First-principles data

ωB97M-V//r2SCAN+rVV10 predicts that the reaction O-Hf(C5H5)2Cl* + H2O → O-Hf(C5H5)2(OH)* + HCl (co-reactant's ligand exchange; following O-H* + HfCp2Cl2 → O-Hf(C5H5)2Cl* + HCl; the grafted Hf is bonded to one O of the surface) on α-cristobalite SiO2(101) surface with a single-silanol density of 4.9 nm⁻² (1.63 nm² cell) (remark: r2SCAN+rVV10 missed its lab check on barriers; a higher saddle may lie on the way) has an activation barrier relative to the adsorbed state of 1.32 eV, a relative energy of the transition state (zero = separated reactants) of 0.69 eV, a reverse reaction barrier measured from an intermediate of 0.43 eV and an overall activation energy, largest rise from any state to a later one, with desorption included of 1.32 eV.
r2SCAN+rVV10 gives the etch step F2(g) → F (on a further Si) + F (on the site's own Sn and its neighbour Si), with the surface's Sn-Si parted (the first reaction of F2 near the Sn-Si back bond of (*Si)2(*SiH)SnH; Sn in place of the reacting Si atom) on (100) silicon with a 2×1 dimer reconstruction and every dimer atom singly H-terminated (1.18 nm² cell) (remark: this method missed its lab check on barriers; another bond may react more easily; no saddle was found) an activation energy relative to the start of the reaction path of 0.00 eV.